Simulation summary

third transition state for cleavage of the Si–Ge bond in the SiGe cluster model SiH(GeH3)F-GeH3 by OH⁻ in aqueous solution, 3 further explicit waters, etchant at 1 mol/L, associative path; at this point: H transfer
functional: ωB97M-V/SMD//B3LYP-D4
intrinsic atomic orbital (IAO) charge on the Si center: 1.29 e
intrinsic atomic orbital (IAO) charge of the departing germanium: -0.14 e

TS3 (SiH3-SnH3 + HF, Si–Sn cleavage path, SiGeSn cluster model, aq.), 3 further explicit waters, etchant at 1 mol/L, associative path; at this point: 2 H transfers
functional: ωB97M-V/SMD//B3LYP-D4
intrinsic atomic orbital (IAO) charge on the Si center: 1.08 e
intrinsic atomic orbital (IAO) charge of the departing tin: 0.11 e

second transition state in the aqueous cleavage of the Si-Si bond of SiH(OH)-SiH2 in the ring SiH(OH)(SiH2)3 (a cluster model of amorphous silicon) by water, 3 further explicit waters, in pure water, direct path with no adduct; at this point: 2 H transfers
functional: ωB97M-V/SMD//B3LYP-D4
intrinsic atomic orbital (IAO) charge on the Si center: 1.22 e
intrinsic atomic orbital (IAO) charge of the departing silicon: -0.32 e

intermediate in the aqueous cleavage of the Si-Si bond of SiH-Si under the dimer of a nine-atom cage cut from Si(100) and capped with H (a cluster model of silicon) by HF, 3 further explicit waters, etchant at 1 mol/L, direct path with no adduct; at this point: with the bond broken and a new group on the center
functional: ωB97M-V/SMD//B3LYP-D4
intrinsic atomic orbital (IAO) charge on the Si center: 0.74 e
intrinsic atomic orbital (IAO) charge of the departing silicon: -0.26 e
Si-F Wiberg bond order (new bond): 0.59

third intermediate in the aqueous cleavage of the Si-Ge bond of SiH2(GeH3)-GeH3 (a cluster model of SiGe) by HF2⁻, 3 further explicit waters, etchant at 1 mol/L, associative path; at this point: with the bond broken and a new group on the center
functional: ωB97M-V/SMD//B3LYP-D4
intrinsic atomic orbital (IAO) charge on the Si center: 0.99 e
intrinsic atomic orbital (IAO) charge of the departing germanium: -0.38 e

second transition state in the aqueous cleavage of the Si-As bond of SiH2(OH)-AsH2 (a cluster model of arsenic-doped silicon) by water, 3 further explicit waters, in pure water, direct path with no adduct; at this point: H transfer
functional: ωB97M-V/SMD//B3LYP-D4
intrinsic atomic orbital (IAO) charge on the Si center: 1.39 e
intrinsic atomic orbital (IAO) charge of the departing arsenic: -0.51 e

third transition state for cleavage of the Si–Ge bond in the SiGe cluster model SiH2(OH)-Ge(SiH3)3 by HF2⁻ in aqueous solution, 3 further explicit waters, etchant at 1 mol/L, associative path; at this point: H transfer
functional: ωB97M-V/SMD//B3LYP-D4
intrinsic atomic orbital (IAO) charge on the Si center: 1.43 e
intrinsic atomic orbital (IAO) charge of the departing germanium: -0.44 e

fourth transition state in the aqueous cleavage of the Si-Si bond of Si(OH)3-SiH2OH (a cluster model of silicon) by water, 3 further explicit waters, in pure water, associative path; at this point: 3 H transfers
functional: ωB97M-V/SMD//B3LYP-D4
intrinsic atomic orbital (IAO) charge on the Si center: 1.92 e
intrinsic atomic orbital (IAO) charge of the departing silicon: 0.35 e

second intermediate in the aqueous cleavage of the Si-Ge bond of Si(GeH3)(OH)2-GeH3 (a cluster model of SiGe) by water (helped by ethylenediamine), 3 further explicit waters, etchant at 1 mol/L, associative path; at this point: with the bond broken and a new group on the center
functional: ωB97M-V/SMD//B3LYP-D4
intrinsic atomic orbital (IAO) charge on the Si center: 1.54 e
intrinsic atomic orbital (IAO) charge of the departing germanium: -0.39 e

third transition state in the aqueous cleavage of the Si-Si bond of Si(OH)3-SiH2OH (a cluster model of silicon) by OH⁻, 3 further explicit waters, etchant at 1 mol/L, associative path; at this point: H transfer
functional: ωB97M-V/SMD//B3LYP-D4
intrinsic atomic orbital (IAO) charge on the Si center: 1.91 e
intrinsic atomic orbital (IAO) charge of the departing silicon: 0.41 e

the second intermediate in the aqueous cleavage of the Si-Ge bond of SiH(GeH3)(OH)-GeH3 (a cluster model of SiGe) by F⁻, 3 further explicit waters, etchant at 1 mol/L, associative path; at this point: with the bond broken and a new group on the center
functional: ωB97M-V/SMD//B3LYP-D4
intrinsic atomic orbital (IAO) charge on the Si center: 1.31 e
intrinsic atomic orbital (IAO) charge of the departing germanium: -0.42 e
Si-F Wiberg bond order (new bond): 0.59

second intermediate in the aqueous cleavage of the Si-Si bond of Si(SiH3)(OH)2-SiH3 (a cluster model of silicon) by NH2O⁻, 3 further explicit waters, etchant at 1 mol/L, associative path; at this point: with the bond broken and a new group on the center
functional: ωB97M-V/SMD//B3LYP-D4
intrinsic atomic orbital (IAO) charge on the Si center: 1.50 e
intrinsic atomic orbital (IAO) charge of the departing silicon: -0.28 e

third transition state in the aqueous cleavage of the Si-Si bond of SiH2(SiH3)-SiH3 (a cluster model of silicon) by OH⁻, 3 further explicit waters, etchant at 1 mol/L, associative path; at this point: H transfer
functional: ωB97M-V/SMD//B3LYP-D4
intrinsic atomic orbital (IAO) charge on the Si center: 0.83 e
intrinsic atomic orbital (IAO) charge of the departing silicon: -0.08 e

sixth transition state in the aqueous cleavage of the Si-N bond of SiF3-NHSiH3 (a cluster model of silicon nitride) by NH2OH (by its O), 3 further explicit waters, etchant at 1 mol/L, associative path; at this point: Si-N breaks
functional: ωB97M-V/SMD//B3LYP-D4
intrinsic atomic orbital (IAO) charge on the Si center: 2.00 e
intrinsic atomic orbital (IAO) charge of the departing nitrogen: -1.03 e

transition state 2 of the SiH2(OH)-Ge(SiH3)3 + OH⁻ reaction in aqueous solution (Si–Ge scission, cluster model of SiGe), 3 further explicit waters, etchant at 1 mol/L, direct path with no adduct; at this point: H transfer
functional: ωB97M-V/SMD//B3LYP-D4
intrinsic atomic orbital (IAO) charge on the Si center: 1.34 e
intrinsic atomic orbital (IAO) charge of the departing germanium: -0.38 e

third transition state in the aqueous cleavage of the Si-Si bond of Si(OH)-Si across the dimer of a nine-atom cage cut from Si(100) and capped with H (a cluster model of silicon) by F⁻, 3 further explicit waters, etchant at 1 mol/L, associative path; at this point: H transfer
functional: ωB97M-V/SMD//B3LYP-D4
intrinsic atomic orbital (IAO) charge on the Si center: 1.15 e
intrinsic atomic orbital (IAO) charge of the departing silicon: -0.21 e

third intermediate in the aqueous cleavage of the Si-Sn bond of SiF3-SnH3 (a cluster model of SiGeSn) by F⁻, 3 further explicit waters, etchant at 1 mol/L, associative path; at this point: with the bond broken and a new group on the center
functional: ωB97M-V/SMD//B3LYP-D4
intrinsic atomic orbital (IAO) charge on the Si center: 2.09 e
intrinsic atomic orbital (IAO) charge of the departing tin: -0.14 e
Si-O Wiberg bond order (new bond): 0.59

second intermediate in the aqueous cleavage of the Si-Si bond of SiH-Si across the dimer of a nine-atom cage cut from Si(100) and capped with H (a cluster model of silicon) by HF2⁻, 3 further explicit waters, etchant at 1 mol/L, associative path; at this point: with the bond broken and a new group on the center
functional: ωB97M-V/SMD//B3LYP-D4
intrinsic atomic orbital (IAO) charge on the Si center: 0.72 e
intrinsic atomic orbital (IAO) charge of the departing silicon: -0.41 e
Si-F Wiberg bond order (new bond): 0.58

fourth transition state in the aqueous cleavage of the Si-Si bond of SiHF-Si on an edge of a ten-atom cage cut from silicon and capped with H, as on a (100) face (a cluster model of silicon) by F⁻, 3 further explicit waters, etchant at 1 mol/L, associative path; at this point: H transfer
functional: ωB97M-V/SMD//B3LYP-D4
intrinsic atomic orbital (IAO) charge on the Si center: 1.33 e
intrinsic atomic orbital (IAO) charge of the departing silicon: -0.22 e

the third transition state in the aqueous cleavage of the Si-Si bond of Si(SiH3)F2-SiH3 (a cluster model of silicon) by HF with acetic acid, 3 further explicit waters, etchant at 1 mol/L, its parts already together, associative path; at this point: 2 H transfers
functional: ωB97M-V/SMD//B3LYP-D4
intrinsic atomic orbital (IAO) charge on the Si center: 1.67 e
intrinsic atomic orbital (IAO) charge of the departing silicon: -0.19 e

the second intermediate in the aqueous cleavage of the Si-Si bond of SiH2(OH)-SiH3 (a cluster model of silicon) by HF, 3 further explicit waters, etchant at 1 mol/L, associative path; at this point: with the bond broken and a new group on the center
functional: ωB97M-V/SMD//B3LYP-D4
intrinsic atomic orbital (IAO) charge on the Si center: 1.43 e
intrinsic atomic orbital (IAO) charge of the departing silicon: -0.18 e
Si-F Wiberg bond order (new bond): 0.58

second intermediate in the aqueous oxidation of the Si-Ge bond of Si(GeH3)(OH)2-GeH3 (a cluster model of SiGe) by H2O2 with F⁻, 3 further explicit waters, etchant at 1 mol/L, its parts already together, multistep oxidation; at this point: with the bond broken and a new group on the center
functional: ωB97M-V/SMD//B3LYP-D4
intrinsic atomic orbital (IAO) charge on the Si center: 1.62 e
intrinsic atomic orbital (IAO) charge of the departing germanium: -0.38 e
Si-F Wiberg bond order (new bond): 0.60

the second transition state in the aqueous cleavage of the Si-Si bond of Si(SiH3)(CH3)(OH)-SiH3 (a cluster model of silicon with carbon) by water, 3 further explicit waters, in pure water, direct path with no adduct; at this point: 2 H transfers
functional: ωB97M-V/SMD//B3LYP-D4
intrinsic atomic orbital (IAO) charge on the Si center: 1.41 e
intrinsic atomic orbital (IAO) charge of the departing silicon: -0.08 e

the second intermediate in the aqueous cleavage of the Si-Si bond of SiH2(OH)-SiH2SiH3 (a cluster model of silicon) by OH⁻, 3 further explicit waters, etchant at 1 mol/L, associative path; at this point: with the bond broken and a new group on the center
functional: ωB97M-V/SMD//B3LYP-D4
intrinsic atomic orbital (IAO) charge on the Si center: 1.36 e
intrinsic atomic orbital (IAO) charge of the departing silicon: -0.33 e

third intermediate in the aqueous cleavage of the Si-Si bond of SiF-Si under the dimer of a nine-atom cage cut from Si(100) and capped with H (a cluster model of silicon) by HF2⁻, 3 further explicit waters, etchant at 1 mol/L, associative path; at this point: with the bond broken and a new group on the center
functional: ωB97M-V/SMD//B3LYP-D4
intrinsic atomic orbital (IAO) charge on the Si center: 1.23 e
intrinsic atomic orbital (IAO) charge of the departing silicon: -0.32 e

second intermediate in the aqueous cleavage of the Si-Si bond of Si(OH)3-SiH3 (a cluster model of silicon) by water, 3 further explicit waters, in pure water, associative path; at this point: with the bond broken and a new group on the center
functional: ωB97M-V/SMD//B3LYP-D4
intrinsic atomic orbital (IAO) charge on the Si center: 1.96 e
intrinsic atomic orbital (IAO) charge of the departing silicon: -0.22 e

second intermediate in the aqueous cleavage of the Si-Si bond of SiH(OSiH3)2-SiH3 (a cluster model of silicon's native oxide) by OH⁻, 3 further explicit waters, etchant at 1 mol/L, associative path; at this point: with the bond broken and a new group on the center
functional: ωB97M-V/SMD//B3LYP-D4
intrinsic atomic orbital (IAO) charge on the Si center: 1.68 e
intrinsic atomic orbital (IAO) charge of the departing silicon: -0.31 e

the fourth transition state in the aqueous cleavage of the Si-Si bond of SiF-Si across the dimer of a nine-atom cage cut from Si(100) and capped with H (a cluster model of silicon) by F⁻, 3 further explicit waters, etchant at 1 mol/L, associative path; at this point: H transfer
functional: ωB97M-V/SMD//B3LYP-D4
intrinsic atomic orbital (IAO) charge on the Si center: 1.19 e
intrinsic atomic orbital (IAO) charge of the departing silicon: -0.23 e

second intermediate in the aqueous cleavage of the Si-Si bond of Si(OH)F-Si on an edge of a ten-atom cage cut from silicon and capped with H, as on a (100) face (a cluster model of silicon) by F⁻, 3 further explicit waters, etchant at 1 mol/L, associative path; at this point: with the bond broken and a new group on the center
functional: ωB97M-V/SMD//B3LYP-D4
intrinsic atomic orbital (IAO) charge on the Si center: 1.65 e
intrinsic atomic orbital (IAO) charge of the departing silicon: -0.39 e

third transition state in the aqueous cleavage of the Si-Si bond of SiH(GeH3)2-SiH3 (a cluster model of SiGe) by HF2⁻, 3 further explicit waters, etchant at 1 mol/L, associative path; at this point: 2 H transfers
functional: ωB97M-V/SMD//B3LYP-D4
intrinsic atomic orbital (IAO) charge on the Si center: 0.79 e
intrinsic atomic orbital (IAO) charge of the departing silicon: -0.18 e

third intermediate in the aqueous cleavage of the Si-Ge bond of SiHF2-GeH3 (a cluster model of SiGe) by HF2⁻, 3 further explicit waters, etchant at 1 mol/L, associative path; at this point: with the bond broken and a new group on the center
functional: ωB97M-V/SMD//B3LYP-D4
intrinsic atomic orbital (IAO) charge on the Si center: 1.81 e
intrinsic atomic orbital (IAO) charge of the departing germanium: -0.32 e

third transition state in the aqueous cleavage of the Si-Si bond of SiH2(SiH3)-SiH3 (a cluster model of silicon) by OH⁻ with N(CH3)4⁺, 3 further explicit waters, etchant at 1 mol/L, its parts already together, associative path; at this point: H transfer
functional: ωB97M-V/SMD//B3LYP-D4
intrinsic atomic orbital (IAO) charge on the Si center: 0.83 e
intrinsic atomic orbital (IAO) charge of the departing silicon: -0.09 e